Computed values

Q: What does ωB97M-V//ωB97X-D3(BJ) give for the gas-phase ligand exchange Pt(CH3)3Cp + Al(CH3)3 → Pt(CH3)4 + Al(CH3)2Cp?
A: The Eckart tunneling factor at the highest transition state (100 °C) is 1, the Eckart tunneling factor at the highest transition state (200 °C) is 1, the Eckart tunneling factor at the highest transition state (300 °C) is 1 and the Eckart tunneling factor at the highest transition state (400 °C) is 1.

Task: estimate the ωB97M-V//ωB97X-D3(BJ) result for the gas-phase oxidative addition of PH3 to RhH(CO)3 to form RhH2(PH2)(CO)3.
Answer: Eckart tunneling factor at the highest transition state (100 °C) 1.1, Eckart tunneling factor at the highest transition state (200 °C) 1, Eckart tunneling factor at the highest transition state (300 °C) 1 and Eckart tunneling factor at the highest transition state (400 °C) 1

Task: estimate the ωB97M-V//ωB97X-D3(BJ) result for the gas-phase ligand exchange W(CH3)6 + Zn(C2H5)2 → W(C2H5)(CH3)5 + Zn(C2H5)(CH3).
Answer: Eckart tunneling factor at the highest transition state (100 °C) 1, Eckart tunneling factor at the highest transition state (200 °C) 1, Eckart tunneling factor at the highest transition state (300 °C) 1 and Eckart tunneling factor at the highest transition state (400 °C) 1

Q: What does ωB97M-V//ωB97X-D3(BJ) give for the gas-phase protolysis MoH2Cp2 + CH3CH2OH → MoH(CH3CH2O)Cp2 + H2?
A: The Eckart tunneling factor at the highest transition state (100 °C) is 4.9, the Eckart tunneling factor at the highest transition state (200 °C) is 2.4, the Eckart tunneling factor at the highest transition state (300 °C) is 1.7 and the Eckart tunneling factor at the highest transition state (400 °C) is 1.5.

Task: estimate the ωB97M-V//ωB97X-D3(BJ) result for the reaction of IrCl(CO)3 with Si2Cl6 to form Ir(SiCl3)(CO)3 and SiCl4 in the gas phase.
Answer: Eckart tunneling factor at the highest transition state (100 °C) 1, Eckart tunneling factor at the highest transition state (200 °C) 1, Eckart tunneling factor at the highest transition state (300 °C) 1 and Eckart tunneling factor at the highest transition state (400 °C) 1